First-principles data

Q: What does HSE06+D3(BJ) give for a sheet of InGaSSe (two layers, parallel, Se over a hollow) (remark: doubtful)?
A: The electron affinity is 4.5 eV.

Task: estimate the PBE result for an ultrathin sheet of platinum(IV) selenide.
Answer: electron affinity 4.2 eV

Task: estimate the r²SCAN+D3(BJ) result for a sheet of GeSSe (two layers, turned 180°, S over Se) (remark: doubtful: the smearing may have much effect on the result).
Answer: electron affinity 5.7 eV

Task: estimate the LDA result for an ultrathin sheet of GeSb2Se4 (remark: doubtful).
Answer: electron affinity 5.8 eV

Q: What does r²SCAN+D3(BJ) give for a sheet of CdBr2?
A: The electron affinity is 3.6 eV.

Q: What does r²SCAN+D3(BJ) give for an ultrathin sheet of SnSSe (180°-twisted bilayer, Se-on-S stacking) (remark: doubtful)?
A: The electron affinity is 5.7 eV.

Task: estimate the HSE06 result for an ultrathin sheet of Sb2Se2Te (2L, θ = 180°, Se atop Se).
Answer: electron affinity 4.6 eV

Q: What does HSE06 give for an ultrathin sheet of Bi2Te2Se (parallel bilayer, Te-on-Bi stacking)?
A: The electron affinity is 4.4 eV.

Task: estimate the LDA result for a sheet of ScGaS3 (remark: doubtful).
Answer: electron affinity 4.3 eV

Task: estimate the r²SCAN+rVV10 result for a sheet of WSe2 (two layers, turned 180°, Se over a hollow).
Answer: electron affinity 3.7 eV

Q: What does r²SCAN+rVV10 give for a sheet of PbBr2 (two layers, parallel, Br over Br)?
A: The electron affinity is 4.2 eV.

Task: estimate the HSE06@PBE result for a sheet of MoSe2 (two layers, parallel, Se over Se).
Answer: electron affinity 3.5 eV

Task: estimate the PBE+D3 result for a sheet of Bi2S3 (two layers, turned 180°, S over S).
Answer: electron affinity 5.5 eV

Task: estimate the HSE06 result for a sheet of WTe2 (two layers, turned 180°, Te over Te).
Answer: electron affinity 3.4 eV

Task: estimate the rev-vdW-DF2 result for a sheet of GeSb2S4 (remark: doubtful).
Answer: electron affinity 6.1 eV

Task: estimate the PBE+D4 result for an ultrathin sheet of gallium monosulfide (parallel bilayer, S-on-Ga stacking).
Answer: electron affinity 3.9 eV

Q: What does PBE+D3(BJ) give for an ultrathin sheet of AlInO3 (remark: doubtful)?
A: The electron affinity is 7.2 eV.

Q: What does rev-vdW-DF2 give for an ultrathin sheet of lead(II) selenide (remark: doubtful)?
A: The electron affinity is 4.6 eV.

Q: What does PBE+D3(BJ) give for an ultrathin sheet of indium(II) telluride (parallel-stacked bilayer, Te on top of Te)?
A: The electron affinity is 4.0 eV.

Task: estimate the PBE+D3(BJ) result for an ultrathin sheet of VPO3 (bilayer, parallel stacking, O above subsurface O) (remark: doubtful: the cells may be in different spin or electronic states, so their differences needn't come from the stated change).
Answer: electron affinity 4.2 eV

Q: What does PBE+D3(BJ) give for an ultrathin sheet of In2SeS (remark: doubtful)?
A: The electron affinity is 4.5 eV.

Task: estimate the PBEsol+D3(BJ) result for an ultrathin sheet of BiSbTe3 (parallel bilayer, Te-on-Sb stacking) (remark: doubtful).
Answer: electron affinity 4.2 eV

Task: estimate the LDA result for an ultrathin sheet of zirconium(IV) sulfide (parallel bilayer, S-on-Zr stacking).
Answer: electron affinity 5.8 eV

Task: estimate the r²SCAN+D3(BJ) result for an ultrathin sheet of GaInS2 (2L, θ = 180°, S atop S) (remark: doubtful).
Answer: electron affinity 4.1 eV

Task: estimate the rev-vdW-DF2 result for an ultrathin sheet of platinum(IV) sulfide (bilayer, parallel stacking, S above subsurface S).
Answer: electron affinity 4.9 eV

Task: estimate the LDA result for a sheet of GaSe (two layers, turned 180°, Se over a hollow).
Answer: electron affinity 4.1 eV

Q: What does r²SCAN+rVV10 give for an ultrathin sheet of boron nitride?
A: The electron affinity is 0.9 eV.

Task: estimate the HSE06 result for an ultrathin sheet of MoSeTe (remark: doubtful).
Answer: electron affinity 3.3 eV

Task: estimate the HSE06 result for an ultrathin sheet of germanium carbide (2L, θ = 180°, C atop C).
Answer: electron affinity 2.7 eV

Task: estimate the r²SCAN+D3(BJ) result for an ultrathin sheet of BiSbS3 (parallel-stacked bilayer, S on top of S) (remark: doubtful).
Answer: electron affinity 5.2 eV

Task: estimate the HSE06@PBE result for a sheet of Ga2TeSe (two layers, turned 180°, Se over a hollow) (remark: doubtful).
Answer: electron affinity 3.6 eV

Q: What does MS2 give for an ultrathin sheet of indium(II) sulfide (parallel-stacked bilayer, S on top of S)?
A: The electron affinity is 4.5 eV.